Calculated properties

r²SCAN+rVV10 predicts that Cl-covered Co(0001) at a coverage of 14.3 Cl atoms/nm², starting from the clean surface (cell area 0.63 nm²) (remark: a rebuilt layer, which a real surface needn't reach; from a provisional projection) has an initial-state average ICOHP of the back bonds to Co left unbroken, for surface Co that gains 1 added Cl neighbours of -1.26 eV and an avg. ICOHP (Co–Co back bonds, intact), after modification, surface Co bound to 1 added Cl of -1.20 eV.